perovskite (SrZrO3)_8 cell with 1 O missing and Sc occupying 2 of the Zr positions, lowest arrangement found, stress-free, space group Pm, pseudocubic axes a ≤ b ≤ c; GGA-PBEsol (remark: not checked against measurements; the cell is polar, so this may be a frozen ferroelectric's response; includes local shifts around the defects); formal-charge ionic polarization: 2.3 μC cm⁻²